DFT results

formula & system & theory & remark & energy of reaction with all species adsorbed separately [eV] \\
\hline
reaction Al(acac)(CH3)2* → Al(CH3)2* + acac* on Ru(10-15) & acac: acetylacetonate & r²SCAN+rVV10//rev-vdW-DF2 & this method puts whole depositions too far uphill & -0.26 \\
surface step MoF$_6$* + Si* → MoF$_5$* + SiF* on the (110) face of molybdenum & - & r²SCAN+rVV10//rev-vdW-DF2 & this method puts whole depositions too far uphill; an adsorbed state has a lower form, perhaps behind a barrier & -2.09 \\